Calculated properties

hexagonal lanthanum sesquioxide (space group P-3m1), vacancy–hafnium complex (VLa–HfLa), charge -1, spin 1/2, about C1 symmetry, nucleus: La with 7 O at 2.36 to 2.86 Å, 2.86 Å from the atom with the most spin
functional: HSE06 hybrid DFT
remark: this charge is never the stable one; not fully relaxed; the isotropic part lacks core polarization
principal ¹³⁹La hyperfine coupling of smallest magnitude: -20.4 MHz
intermediate-magnitude principal value of the ¹³⁹La hyperfine tensor: -22.1 MHz
eigenvalue of the ¹³⁹La hyperfine interaction tensor with the largest absolute value: -26.5 MHz